{"compound": "Ge2SiC", "space_group": "P3m1", "system": "neutral Si-on-Ge antisite defect (SiGe) (next to 3 C and 1 Si), 36-atom supercell, referenced to the pure elements", "method": "PET-OMat-S (machine-learned potential)", "formation energy E_f [eV]": -0.38}
{"compound": "Pd2AgSn2", "space_group": "P3m1", "system": "neutral Sn-on-Pd antisite defect (SnPd) (next to 3 Ag, 3 Pd and 5 Sn), 30-atom supercell, referenced to the pure elements", "method": "SevenNet-l3i5 (machine-learned potential)", "formation energy E_f [eV]": 1.91}